Formula & Symmetry & Case & Method & Remark & Result \\
\hline
zinc-blende-type AlN alloyed with Sr and Si at cation fractions of 12.5% and 12.5%, respectively & - & fully relaxed Al$_{36}$Sr$_{6}$Si$_{6}$N$_{48}$ supercell, one special quasi-random structure & HSE06 on r2SCAN+rVV10 geometries & this method missed its lab check & calculated band gap (counting any defect levels) 3.20 eV \\
wurtzite GaN & P6$_{3}$mc, hexagonal & manganese–indium defect pair (Mn$_{Ga}$–In$_{Ga}$), net charge 0, S = 2 spin state, roughly Cs-symmetric & PBEsol on HSE06 geometries & - & total gallium spin population 0.15 electrons; total indium spin population 0.01 electrons; total manganese spin population 3.53 electrons; total nitrogen spin population 0.31 electrons \\
a 6-atom Mg cluster on β-Si3N4(10-10) with 4.5 NH2 and 4.5 NH per nm² & - & lowest form found, unreacted with the surface & rev-vdW-DF2 & the same calculation in r2SCAN+rVV10 missed its lab check & E$_{b}$ = [n E$_{adatom}$/slab − E$_{cluster}$/slab − (n − 1) E$_{slab}$]/n 0.37 eV; single-atom removal energy, referenced to an isolated adatom on the surface 0.40 eV; energy per atom relative to the bulk metal 0.73 eV; average binding energy per atom of the supported cluster, free-atom reference (positive = bound) 0.64 eV; reaction energy for dissociation into adsorbed fragments of 4 and 2 atoms 0.59 eV; reaction energy for dissociation into adsorbed fragments of 3 and 3 atoms 0.67 eV \\
Al4Sb3As & P-43m & Na on Al's site, an ordered alloy & DD-RSH-CAM & - & shortest Na–As bond length, q = 0 2.66 Å; off-center distance of the Na dopant, charge state 0 0.30 Å; shortest Na–As bond length, q = -1 2.66 Å; off-center distance of the Na dopant, charge state -1 0.45 Å \\
F-terminated α-cristobalite SiO$_{2}$(101) (4.9 F/nm²) & - & C atom (bonded to 3 H and C; C-C 1.52 Å) of intact adsorbed Hf(NEtMe)4, adsorbate coverage of 0.61 per nm² & HSE06 ΔSCF on r2SCAN+rVV10 geometries & not checked against measurements & C 1s core-level shift vs. C bound to 3 H and another C in gas-phase TEMAH 0.98 eV \\
a single Ag adatom at a close-packed step of Nb(110) & - & - & transition-state theory on PBEsol & the same calculation in r2SCAN+rVV10 missed its lab check on barriers & jump rate per path over the step edge to the lower terrace at 25 °C 1200 s⁻¹; jump rate per path over the step edge to the lower terrace at 100 °C 79000 s⁻¹; jump rate per path over the step edge to the lower terrace at 250 °C 8.9e+06 s⁻¹; jump rate per path over the step edge to the lower terrace at 400 °C 1.2e+08 s⁻¹ \\
GdScO$_{3}$ in its perovskite form & - & epitaxial (110) film, in-plane biaxial strain of +2%, orthorhombic Pnma, pseudocubic a ≤ b, monodomain, 0 K, strain held fixed & GGA-PBEsol & not checked against measurements & isotropic average of the static dielectric tensor 25.4; total (electronic + ionic) out-of-plane dielectric constant 24.7; zero-frequency relative permittivity along a 23.3; b-axis static dielectric constant 23.3; c-axis static dielectric constant 29.7 \\
amorphous In-Ga-Zn oxide (In:Ga:Zn = 2:1:3) & - & In atom (bonded to 5 O and 1 H; to 6 O without the defect; 2.19 Å from the defect) at an O vacancy holding two H (charge 0; as two H on metals; the missing O was bonded to 1 Ga and 3 Zn; nearest metals Zn at 1.9 Å, Zn at 2.0 Å, Zn at 2.5 Å, Ga at 3.2 Å and Zn at 3.3 Å) & r²SCAN & not checked against measurements; a learned potential made the glass; with the core hole its sign may differ & initial-state In 1s core-level shift (CLS) from the mean In binding energy in the defect-free film -0.12 eV; initial-state In 1s core-level shift (CLS) from the same atom's binding energy in the pristine structure 0.12 eV \\
bare monoclinic HfO2(-111) & - & band of the antisymmetric N-C stretch of CH3 bonded to N (mixed with the rock of CH3 bonded to N; one mode per cell) at the reacting site after the step SiMe3(NMe2) → SiMe3* + NMe2*, 1.3 nm² cell & r2SCAN+rVV10 & not checked against measurements; the product may have lower forms & absolute IR intensity A per cell (E-field perpendicular to the surface) 1.4 km/mol \\
C & Fd$\bar{3}$m, cubic & tin–nitrogen defect pair (Sn$_{C}$–N$_{C}$), lowest-energy configuration for each charge state & r²SCAN & - & relaxation volume in charge state -1 with the Fermi level at the valence band maximum 18.8 Å³; trace of the relaxation volume tensor for q = -1, E$_{F}$ at the CBM 18.0 Å³; min. slope of formation energy vs. (001) biaxial tensile strain across orientational variants of the defect, q = -1, E$_{F}$ = VBM -1099 meV/%; (dE_f/dε_∥)_max over orientations, (001) biaxial strain, tension positive, q = -1, E$_{F}$ = E$_{VBM}$ -645 meV/%; rate of change of the formation energy with uniaxial-stress tensile strain along [110], q = -1, Fermi energy at the valence band edge, lowest value over orientations -645 meV/%; strain coefficient of the formation energy (tension positive) for uniaxial loading along [110] with free lateral relaxation, most positive over orientations, charge -1, Fermi level at E$_{V}$ -237 meV/% \\
rutile TiO$_{2}$ codoped with 1 Sc_Ti and 1 Cl_O per 16 f.u. & - & lowest-energy configuration found, relaxed to zero stress, space group Cm & GGA-PBEsol & not checked against measurements; the rutile cell can't hold a distortion that may lower it & calculated band gap 1.98 eV \\
bare Si$_{0.5}$Ge$_{0.5}$(100) in the p(2×2) buckled-dimer reconstruction & - & surface Si atom (bonded to Si and Ge, and to F and N of the adsorbate; 0.4 Å below the adsorbate-free surface's top heavy atom) beside reacted NF3 (split into FN (on Ge and Si), F (on Si) and F (on Ge)), adsorbate coverage of 0.82 per nm² & PBEsol ΔSCF on r2SCAN+rVV10 geometries & one random arrangement of the alloy; other products may be lower & E$_{B}$(Si 2p3/2) (adsorbate-free surface E$_{vac}$ = 0, calibrated to one experimental line) 105.43 eV; ΔBE(Si 2p3/2) vs. the substrate peak 1.14 eV \\
an interstitial O at the 180° domain wall on (100) in polar orthorhombic (Pca21) Hf0.5Zr0.5O2 & - & with the tetragonal pattern reversed and the polar layers in register, cations ordered in planes that alternate along c, charge -2, defect at (0, 0, 0.5) of the non-polar parent's cell, one defect per 51 Å² of wall, wall moving with oxygen crossing the cation plane & r2SCAN+rVV10 & not checked against measurements & activation energy for motion of an equal area of pristine domain wall 0.112 eV \\
otherwise H-passivated Si(110) surface & - & reaction NH3(g) → NH2* + H* (dissociative adsorption) at two top atoms that face each other across a trough (bare Si and bare Si), lateral cell area of 1.25 nm² & r2SCAN+rVV10 & this method missed its lab check on barriers & forward reaction barrier from the adsorbed state 0.18 eV; ΔE$_{TS}$ with reactants at infinite separation as reference -1.43 eV; reverse activation barrier E$_{a}$(rev) 1.05 eV \\
amorphous InGaZnO$_{4}$ with a surface OH density of 6.9 nm⁻² & - & band of the O-H stretch of hydrogen-bonded OH bonded to Al and In (one mode per cell) at the reacting site before the step O-AlCl2* + H2O → O-AlCl(OH)* + HCl (earlier: AlCl3 monomer binds at O-H and loses Cl as HCl), A$_{cell}$ = 1.2 nm² & GGA-PBEsol & not checked against measurements; one small patch, and a learned potential made the glass & absolute IR intensity A per cell (E-field perpendicular to the surface) 260 km/mol \\
amorphous In-Zn oxide (In:Zn = 2:1) & - & O atom (neighbours In at 2.08 Å (which has 5 O), In at 2.23 Å (6 O), In at 2.24 Å (5 O), In at 2.28 Å (6 O)), defect-free, quenched sample 3, 1 eV broadening, energy scale calibrated to ZnO's measured peak & r2SCAN with a full core hole & such values missed their lab check; a learned potential made the glass & oxygen K-edge photoabsorption onset (defined by σ reaching 0.25 Mb) 531.34 eV; intensity-weighted mean energy of the O K-edge absorption (528–548 eV) 538.46 eV; O K-edge XANES peak energy (peak 1 of 3) 533.1 eV; energy of the 2nd of 3 peaks in the O K-edge XANES 540.6 eV; O K-edge absorption peak energy (3rd of 3 peaks) 544.5 eV \\
amorphous ternary oxide containing gallium and zinc in a mole ratio of 5 to 1 & - & Ga atom (bonded to 6 O; 3.66 Å from the defect) at an O vacancy with one H 2.8 Å away (charge -1; as H on metal; the missing O was bonded to 3 Ga; the metals nearest to the vacant site are Ga at 1.5 Å, Ga at 1.6 Å, Ga at 2.3 Å, Ga at 2.9 Å and Ga at 3.1 Å) & LAK on r2SCAN geometries & such values missed their lab check; a learned potential made the glass; metals trap two of the electrons & gallium-71 quadrupolar coupling C_Q -21.4 MHz \\
Bi$_{3}$SbTe$_{6}$ & R$\bar{3}$m, rhombohedral & arsenic substituting for tellurium (As$_{Te}$), ordered alloy, Wyckoff 6c, site coordination 3 Bi, d$_{avg}$ = 3.07 Å, all Δμ = 0 vs. the pure elements & HSE & not checked against measurements & formation energy (E$_{F}$ = E$_{g}$/2) 0.71 eV; thermodynamically stable charge state at E$_{F}$ = E$_{VBM}$ + E$_{g}$/2 -1 e; formation energy in the -1 charge state with the Fermi level at the valence band maximum 1.07 eV \\
reaction SiHCl$_{3}$* → SiCl$_{3}$* + H* on Ru/Si-terminated CsCl-type RuSi(110) precovered with 7.2 Cl per nm² & - & lateral cell area: 0.97 nm² & RPBE//rev-vdW-DF2 & the layer rearranges into a higher form than its reference, and a lower one may exist; a lower path may have been missed; DFT didn't follow the whole path & apparent activation energy relative to the gas-phase reactant 2.37 eV \\
gaseous TaCl2Br & - & name: bromodichlorotantalum & binary-encounter-Bethe (BEB) theory on G0W0 levels//ωB97X-D3(BJ) & not checked against measurements; a ground state's spin is unsure & electron-impact ionisation rate coefficient for Maxwellian electrons at kT = 2 eV 6.8e-16 m³/s; electron-impact ionisation rate coefficient for Maxwellian electrons at kT = 3 eV 4.7e-15 m³/s; electron-impact ionisation rate coefficient for Maxwellian electrons at kT = 5 eV 2.7e-14 m³/s; electron-impact ionisation rate coefficient for Maxwellian electrons at kT = 10 eV 1.3e-13 m³/s \\
gaseous HtBu-amd & - & name: N,N'-di-tert-butylacetamidine & binary-encounter-Bethe (BEB) theory on G0W0 levels//ωB97X-D3(BJ) & this method missed its lab check & maximum total ionisation cross section by electron impact 34.0 Å² \\
thermal ALD of Ni on Ni(111) from Ni(tmeda)Cl2, then O2 & - & doses: 10 Pa for 2 s then 100 Pa for 10 s, with 5 s purges, tmeda: tetramethylethylenediamine & a mean-field microkinetic model on RPBE//rev-vdW-DF2 (worse than guessing on published processes) & this model missed its lab check; the growth of metal is probably false, as such processes give oxides; the model has no sink for the precursor's carbon, so any that stays limits growth; the precursor may be bound too weakly, as this method favours another spin; no growth of Ni, with solid NiO favoured; that may be false, as this functional puts deposition too far uphill & net Ni GPC at 100 °C 0.00 atoms/nm² \\
bare Ta(110) slab & - & Mo atom (bonded to 4 Ta of the surface) of reacted MoCl5 (split into Mo (on Ta) and 5 × Cl (on Ta)), adsorbate coverage of 0.81 per nm² & r2SCAN on r2SCAN+rVV10 geometries & other products may be lower & Bader atomic charge q(Mo) in the electronic ground state -0.38 e; final-state Bader charge of Mo, including the core-hole charge -0.66 e; change in adsorbate Bader electron population from the ground state to the core-hole state (overestimates electron transfer) 1.27 \\
tetragonal BaO$_{3}$Ti & - & cadmium substituting for barium (Cd$_{Ba}$) & DD-RSH-CAM & the perfect host is probably unstable at 0 K & shortest Cd–O bond length, q = +2 2.32 Å; off-center distance of the Cd dopant, charge state +2 0.55 Å; shortest Cd–O bond length, q = 0 2.28 Å; off-center distance of the Cd dopant, charge state 0 0.67 Å \\
gas-phase dissociative ionization e⁻ + Al(NMe2)2 → Al(NMe2) + NMe2⁺ (rearranged) + 2 e⁻ & - & - & ωB97M-V//ωB97X-D3(BJ) & not checked against measurements & thermodynamic energy threshold E$_{thr}$ at 0 K 7.55 eV \\
an O vacancy with added 2 H near the interface of amorphous Al2O3 on amorphous SiO2 & - & 0.5 Å into the amorphous SiO2 from interface 1 & HSE & one site in one model; the passivant doesn't stay bonded at the defect; includes a wider rearrangement of the stack; an unsure charge correction; this method missed its lab check & thermodynamic charge-state transition energy (+4/+2) measured from the valence band top of amorphous Al$_{2}$O$_{3}$ 1.80 eV \\
monoclinic O$_{2}$Zr & - & fluorine–chlorine defect pair (F$_{i}$–Cl$_{O}$), lowest-energy configuration for each charge state & HSE & the supercell may bias an open shell's anisotropy; not checked against measurements & shift of the defect formation energy on -1.5% hydrostatic volume change, q = -1, Fermi level pinned at the valence band maximum 193 meV; shift of the defect formation energy on +1.5% hydrostatic volume change, q = -1, Fermi level pinned at the valence band maximum -171 meV; change in defect formation energy at -2% biaxial strain in the (001) plane for charge state -1, with the Fermi level at the VBM 473 meV; change in defect formation energy at +2% biaxial strain in the (001) plane for charge state -1, with the Fermi level at the VBM -354 meV; formation energy change ΔE$_{form}$ at the VBM for defect charge -1 (uniaxial stress ∥ [100], -1% strain) 44 meV; formation energy change ΔE$_{form}$ at the VBM for defect charge -1 (uniaxial stress ∥ [100], +1% strain) -46 meV \\
a single Mn adatom at a B step (with a triangular microfacet) of Rh(111) & - & - & transition-state theory on r2SCAN+rVV10 with PBEsol's prefactor & this method missed its lab check on barriers; the slab's magnetism may be an artefact & per-path rate constant for adatom hopping on the terrace at 25 °C 2.1e+10 s⁻¹; per-path rate constant for adatom hopping on the terrace at 100 °C 5.3e+10 s⁻¹ \\
thermal ALD of NiSi on Ni/Si-terminated NiSi(010) (axes b < a < c) from Ni(acac)2, then SiH4, then H2 & - & doses: 10 Pa for 2 s then 100 Pa for 10 s then 100 Pa for 10 s, with 5 s purges, acac: acetylacetonate & a mean-field microkinetic model on optB88-vdW//rev-vdW-DF2 (worse than guessing on published processes) & this model missed its lab check; the precursor already loosens a ligand as it lands; the model has no sink for the precursor's carbon, so any that stays limits growth; saturation is unsure, as dense layers rebuild the surface; no growth of NiSi, with solid SiO2 favoured; that may be false, as this functional puts deposition too far uphill; not yet steady & net Ni GPC at 200 °C 0.00 atoms/nm²; net Si GPC at 200 °C 0.00 atoms/nm² \\
GaAs (F-43m) with Hf on 3.12% of the Ga sites (6.9×10²⁰ cm⁻³) & - & periodic array of neutral dopants, at the undoped r2SCAN lattice, no spin-orbit coupling & LAK on r2SCAN geometries & not checked against measurements & spin magnetic moment per dopant atom 1 μ_B; site-projected magnetic moment of Hf 0.46 μ_B; contribution of Hf's neighbours to the magnetic moment -0.05 μ_B \\
amorphous multicomponent oxide with In, Ga and Zn cations in a mole ratio of 1:4:1 & - & O atom (bonded to 2 In, 1 Ga and 1 Zn at 2.00 to 2.32 Å), sample 7, generated by quenching, no defect introduced & r²SCAN & such values missed their lab check; a learned potential made the glass; the sign means little, as η is near 1 & C_Q(¹⁷O) -2.91 MHz; asymmetry η$_{Q}$ of the quadrupole coupling tensor 0.90 \\
SiI4 adsorbed on Si-terminated HfSi(210) (axes b < c < a) & - & - & r2SCAN+rVV10//rev-vdW-DF2 & the same calculation in rev-vdW-DF2 missed its lab check on binding energies; an adsorbate has partly split; a pose with a barely broken bond is lower; some starts fell apart, so it may be short-lived & Gibbs adsorption energy within the harmonic approximation at 200 °C and 10 Pa -2.02 eV; Gibbs adsorption energy within the harmonic approximation at 300 °C and 10 Pa -1.77 eV; Gibbs adsorption energy within the harmonic approximation at 400 °C and 10 Pa -1.52 eV \\